Calculated properties

| Formula | Case | Functional | Remark | Lower bound on log10(r_uptake on W(110) / r_uptake on Si3N4) at 350 °C | Upper bound for the uptake rate on W(110) relative to that on Si3N4, as log10, at 350 °C |
|---|---|---|---|---|---|
| W(110) (bare) against a-Si3N4 terminated by NH2 at 4.3 per nm² and NH at 4.3 per nm² | initial uptake of HfCl4 after the inhibitor trimethoxy(phenyl)silane (100 Pa; a full layer wherever it stays), precursor pressure of 10 Pa | transition-state theory on rev-vdW-DF2//r2SCAN+rVV10 (no better than guessing on published processes) | this method missed its lab check on sticking probabilities; first steps on ideal surfaces, not a film's selectivity; one patch of a glass that a learned potential made; the limits are for a further step that takes 1 s or no time; the slab has a lower form; this approach missed its lab check on selectivity; uptake on Si3N4 may be too high; uptake on W(110) may be too high | -1.1 | 0.0 |